{"compound": "Sr9Cu2Zn4O14", "space_group": "No. 12", "method": "DFT-r2SCAN", "highest phonon frequency [cm-1]": 677, "highest longitudinal phonon frequency at gamma [cm-1]": 676, "mean phonon frequency [cm-1]": 258, "Debye temperature of the mean phonon frequency [K]": 495, "widest phonon gap [cm-1]": 12, "zero point energy [meV/atom]": 48.0}
{"compound": "defect chalcopyrite zinc indium selenide", "method": "r2SCAN + spin-orbit coupling", "undoped conductivity over relaxation time (a, 900 K) [×10¹⁸ per Ω m s]": 0.00094, "undoped conductivity over relaxation time (c, 900 K) [×10¹⁸ per Ω m s]": 0.00078}
{"compound": "ZnIrF6", "space_group": "No. 163", "method": "r2SCAN and HSE06", "strongest infrared line [cm-1]": 521, "strongest infrared line's intensity [km/mol]": 731, "total infrared intensity [km/mol]": 2139, "highest polar longitudinal frequency [cm-1]": 650}
{"compound": "CdAlIO6", "space_group": "No. 163", "method": "DFT-r2SCAN", "mean phonon frequency (Cd) [cm-1]": 120, "mean phonon frequency (Al) [cm-1]": 422, "mean phonon frequency (I) [cm-1]": 284, "mean phonon frequency (O) [cm-1]": 490}
{"compound": "C4H4BrN2NaO3", "space_group": "No. 15", "method": "r2SCAN+rVV10", "rms displacement at 298 K (O, a) [Å]": 0.151, "rms displacement at 298 K (O, b) [Å]": 0.186, "rms displacement at 298 K (O, c) [Å]": 0.145, "rms displacement at 298 K (N, a) [Å]": 0.128, "rms displacement at 298 K (N, b) [Å]": 0.172, "rms displacement at 298 K (N, c) [Å]": 0.124}
{"compound": "alpha-HoSF", "method": "DFT-r2SCAN", "strongest infrared line [cm-1]": 198, "strongest infrared line's intensity [km/mol]": 537, "total infrared intensity [km/mol]": 1212, "highest polar longitudinal frequency [cm-1]": 430}
{"compound": "Zn2TeSe", "space_group": "No. 115", "method": "DFT-r2SCAN", "band edge's slope at 300 K (valence edge at a fixed lattice) [meV/K]": 0.15, "band edge's zero point shift (valence edge at a fixed lattice) [meV]": 25, "band edge's shift at 300 K (valence edge at a fixed lattice) [meV]": 58}
{"compound": "BaAu2GeSeS3", "space_group": "No. 1", "system": "hole-type charge carriers", "method": "HSE06 + spin-orbit coupling", "Seebeck coefficient at 900 K (doping 1e+18 per cm³) [μV/K]": 559, "Seebeck coefficient at 900 K (doping 1e+19 per cm³) [μV/K]": 362, "Seebeck coefficient at 900 K (doping 1e+20 per cm³) [μV/K]": 175}
{"compound": "Ti3Sn", "space_group": "No. 63", "method": "DFT-r2SCAN", "mean on site force constant (Ti) [N/m]": 112, "mean on site force constant (Sn) [N/m]": 155}
{"compound": "NiAsO3", "space_group": "No. 1", "method": "r2SCAN+U", "energy of formation [eV/atom]": -1.34}
{"compound": "BGGS (BaGa2GeS6)", "space_group": "No. 1", "system": "at a temperature of 600 K", "method": "DFT-r2SCAN", "median free path (heat carriers) [nm]": 7.5, "median speed (heat carriers) [km/s]": 1.9, "median lifetime (heat carriers) [ps]": 3.2}
{"compound": "CaLaPS", "space_group": "No. 160", "method": "r2SCAN+rVV10", "mean phonon frequency (Ca) [cm-1]": 175, "mean phonon frequency (La) [cm-1]": 115, "mean phonon frequency (P) [cm-1]": 239, "mean phonon frequency (S) [cm-1]": 196}
{"compound": "In4Ti3Br12", "space_group": "No. 8", "method": "r2SCAN+U+rVV10", "energy above hull [meV/atom]": 3, "density [g/cm³]": 4.45}
{"compound": "Sr3SnSe4", "space_group": "No. 123", "system": "electrons in the conduction band", "method": "r2SCAN + spin-orbit coupling", "remark": "The undoped crystal's own electrons and holes change the coefficient by 10 μV/K or more up to 10¹⁸ per cm³ at 900 K, and the second set's often at heavier doping and lower temperature too. Those values hang on the gap, and on giving electrons and holes the same relaxation time. r2SCAN usually makes a gap too narrow. HSE06 gives these bands a gap of 0.96 eV", "highest power factor over relaxation time (300 K) [×10¹⁰ W/(m K² s)]": 8.4, "highest power factor over relaxation time (600 K) [×10¹⁰ W/(m K² s)]": 21, "highest power factor over relaxation time (900 K) [×10¹⁰ W/(m K² s)]": 45}
{"compound": "BaIr2P2", "space_group": "I4/mmm", "method": "DFT-r2SCAN", "resistivity rise at 300 K [% per K]": 0.37, "resistivity at 77 K [μΩ cm]": 6.1, "resistivity of 8nm wire along best of three axes at 300 K [μΩ cm]": 52, "current weighted mean free path at 300 K [nm]": 4.4, "Drude lifetime at 300 K [fs]": 7.0, "electronic thermal conductivity by Wiedemann Franz at 300 K [W/(m K)]": 20}
{"compound": "Na4MgSi2Se6", "space_group": "No. 5", "system": "electrons in the conduction band", "method": "HSE06 + spin-orbit coupling", "Seebeck coefficient at 300 K (doping 1e+18 per cm³) [μV/K]": -568, "Seebeck coefficient at 300 K (doping 1e+19 per cm³) [μV/K]": -371, "Seebeck coefficient at 300 K (doping 1e+20 per cm³) [μV/K]": -187, "Seebeck coefficient at 300 K (doping 1e+21 per cm³) [μV/K]": -54}
{"compound": "WSe6ICl6", "space_group": "No. 2", "method": "r2SCAN+U+rVV10 and HSE06", "static permittivity": 10.7}
{"compound": "BaSrMgP2", "space_group": "No. 36", "system": "hole-type charge carriers", "method": "r2SCAN + spin-orbit coupling", "Seebeck coefficient at 900 K (doping 1e+18 per cm³) [μV/K]": 686, "Seebeck coefficient at 900 K (doping 1e+19 per cm³) [μV/K]": 490, "Seebeck coefficient at 900 K (doping 1e+20 per cm³) [μV/K]": 298, "Seebeck coefficient at 900 K (doping 1e+21 per cm³) [μV/K]": 139}
{"compound": "rhombohedral dichromium triselenide", "method": "DFT-r2SCAN", "mean phonon frequency [cm-1]": 177, "Debye temperature of the mean phonon frequency [K]": 340, "widest phonon gap [cm-1]": 0, "zero point energy [meV/atom]": 32.9, "isochoric specific heat at 298 K [J/(g K)]": 0.342}
{"compound": "Ga3AsS3", "space_group": "No. 8", "system": "hole-type charge carriers", "method": "r2SCAN + spin-orbit coupling", "highest power factor over relaxation time (300 K) [×10¹⁰ W/(m K² s)]": 12, "highest power factor over relaxation time (600 K) [×10¹⁰ W/(m K² s)]": 24, "highest power factor over relaxation time (900 K) [×10¹⁰ W/(m K² s)]": 32}
{"compound": "Ge3SeS2", "space_group": "P21/m", "method": "r2SCAN+rVV10", "highest phonon frequency [cm-1]": 321, "highest longitudinal phonon frequency at gamma [cm-1]": 317, "mean phonon frequency [cm-1]": 157, "Debye temperature of the mean phonon frequency [K]": 301, "widest phonon gap [cm-1]": 6, "zero point energy [meV/atom]": 29.2}
{"compound": "InV(PO4)2", "space_group": "No. 12", "system": "at a temperature of 300 K", "method": "r2SCAN+U", "median free path (heat carriers) [nm]": 41, "median speed (heat carriers) [km/s]": 3.5, "median lifetime (heat carriers) [ps]": 12}
{"compound": "B-niobia", "space_group": "No. 15", "method": "DFT-r2SCAN", "electronic permittivity": 5.65, "ionic permittivity": 29.4, "refractive index": 2.38, "birefringence": 0.293, "reflectance below the gap": 0.166, "electronic polarisability [Å³ per formula unit]": 12.3, "observed": "refractive index = 2.64 (B, at 632.8 nm)"}
{"compound": "Ba2CaSe3", "space_group": "No. 164", "system": "at a temperature of 300 K", "method": "r2SCAN+rVV10", "lattice thermal conductivity [W/(m K)]": 3.9, "isotopically pure lattice thermal conductivity [W/(m K)]": 4.0, "lattice thermal conductivity in 100 nm grains [W/(m K)]": 2.8, "lattice thermal diffusivity [mm²/s]": 3.2, "isochoric heat capacity [MJ/(m³ K)]": 1.24, "heat capacity weighted anharmonic linewidth percent of frequency": 1.2}
{"compound": "MgHgTe2", "space_group": "I-42d", "method": "r2SCAN+rVV10", "isochoric specific heat at 298 K [J/(g K)]": 0.199}
{"compound": "Ho3GaS6", "space_group": "No. 36", "method": "DFT-r2SCAN", "remark": "4f levels left out", "energy above hull [meV/atom]": 0.0, "density [g/cm³]": 5.59}
{"compound": "Ge2Sb2S5", "space_group": "P-3m1", "method": "r2SCAN+rVV10", "remark": "may be too low, without LO-TO splitting", "highest phonon frequency [cm-1]": 301}
{"compound": "neodymium oxide bromide (NdOBr)", "space_group": "No. 129", "method": "DFT-r2SCAN", "highest polar longitudinal frequency [cm-1]": 558}
{"compound": "titanium(II) sulfide (TiS)", "space_group": "No. 187", "method": "DFT-r2SCAN", "percent change of axes for 1 percent of volume (a)": 0.38, "percent change of axes for 1 percent of volume (c)": 0.23}
{"compound": "thulium sesquisulfide (Tm2S3)", "space_group": "No. 167", "system": "at a temperature of 300 K", "method": "DFT-r2SCAN", "median free path (heat carriers) [nm]": 120, "median speed (heat carriers) [km/s]": 2.2, "median lifetime (heat carriers) [ps]": 41}
{"compound": "calcium gallogermanate (Ca3Ga2Ge4O14)", "space_group": "No. 5", "method": "DFT-r2SCAN", "powder d [pm/V]": 0.92, "largest d with pump and harmonic polarised alike [pm/V]": 1.44, "Miller ratio [pm/V]": 0.074}
{"compound": "K4P3", "space_group": "No. 63", "method": "HSE06 + spin-orbit coupling", "undoped conductivity over relaxation time (300 K) [×10¹⁸ per Ω m s]": 49, "undoped conductivity over relaxation time (600 K) [×10¹⁸ per Ω m s]": 49, "undoped conductivity over relaxation time (900 K) [×10¹⁸ per Ω m s]": 48}